formula  case  theory  result
Rh(211) (stepped surface) with Cu on one top-plane Rh site  -  rev-vdW-DF2  height h of Cu above the top atoms of the bare surface -0.02 Å; distance of Cu from the ideal lattice position 0.02 Å; r(Cu–nearest Rh) 2.59 Å; Cu Bader charge 0.13 e; maximum displacement of the host atoms 0.03 Å
Si-terminated NiSi2(111) surface with one Si atom at 1.4 Å depth replaced by Cu  -  rev-vdW-DF2  height h of Cu above the top atoms of the bare surface -1.54 Å; distance of Cu from the ideal lattice position 0.10 Å; r(Cu–nearest Ni) 2.44 Å; r(Cu–nearest Si) 2.56 Å; Cu Bader charge 0.01 e; maximum displacement of the host atoms 0.17 Å
Si-terminated TaSi2(10-12) with one Ta atom 1.2 Å below the surface replaced by Cu  -  rev-vdW-DF2  height h of Cu above the top atoms of the bare surface -1.43 Å; distance of Cu from the ideal lattice position 0.29 Å; r(Cu–nearest Si) 2.45 Å; Cu Bader charge -0.10 e; maximum displacement of the host atoms 0.63 Å
Cu in place of one Co atom 3.8 Å below the Si-terminated CoSi2(111) surface  -  rev-vdW-DF2  height h of Cu above the top atoms of the bare surface -3.73 Å; distance of Cu from the ideal lattice position 0.05 Å; r(Cu–nearest Si) 2.39 Å; Cu Bader charge -0.75 e; maximum displacement of the host atoms 0.14 Å
Cu substituting for one Si atom at a depth of 4.2 Å in Si-terminated RhSi(011) (MnP structure)  axes b < a < c  rev-vdW-DF2  height h of Cu above the top atoms of the bare surface -4.25 Å; distance of Cu from the ideal lattice position 0.14 Å; r(Cu–nearest Rh) 2.51 Å; r(Cu–nearest Si) 2.52 Å; Cu Bader charge 0.06 e; maximum displacement of the host atoms 0.20 Å
Cu_Ni in NiSi(111) (Ni/Si-terminated, site depth 0.3 Å)  axes b < a < c  rev-vdW-DF2  height h of Cu above the top atoms of the bare surface -0.13 Å; distance of Cu from the ideal lattice position 0.19 Å; r(Cu–nearest Si) 2.37 Å; r(Cu–nearest Ni) 2.58 Å; Cu Bader charge -0.21 e; maximum displacement of the host atoms 0.23 Å
Cu in place of one Ta atom 3.3 Å below the N-terminated ε-TaN(10-11) surface  -  rev-vdW-DF2  height h of Cu above the top atoms of the bare surface -3.22 Å; distance of Cu from the ideal lattice position 0.13 Å; r(Cu–nearest N) 2.02 Å; Cu Bader charge 0.41 e; maximum displacement of the host atoms 0.10 Å
γ-TiAl(110) slab with one Cu-for-Al substitution 5.5 Å from its Al-terminated surface  indices of the four-atom cell  rev-vdW-DF2  height h of Cu above the top atoms of the bare surface -5.56 Å; distance of Cu from the ideal lattice position 0.02 Å; r(Cu–nearest Al) 2.74 Å; r(Cu–nearest Ti) 2.82 Å; Cu Bader charge -1.16 e; maximum displacement of the host atoms 0.08 Å